Simulation summary

YNi4As2 (P42/mnm) was studied in r2SCAN, where its resistivity times mean free path along worst axis equals 22.1 ×10⁻¹⁶ Ω m².
Gd-155 Moessbauer spectrometry of Gd2Rh5B4 (gadolinium rhodium boride) (Fmmm) was studied in r2SCAN, where its isomer shift against a source in SmPd3 (Gd) equals 0.40 mm/s, its quadrupole coupling (Gd) equals 7.41 mm/s, its field gradient Vzz (Gd) equals 16.8 ×10²¹ V/m² and its field gradient's asymmetry (Gd) equals 0.79.